According to DFT (PBEsol), tetragonal (P42/nmc) ZrO2 co-doped with 6.25 at.% Sr and 6.25 at.% Mo (cation basis) (fully relaxed, single Zr28Sr2Mo2O64 SQS) (remark: not checked against measurements) has a shortest edge of the pseudocubic cell of 5.098 Å, a middle edge of the pseudocubic cell of 5.133 Å and a longest edge of the pseudocubic cell of 5.201 Å.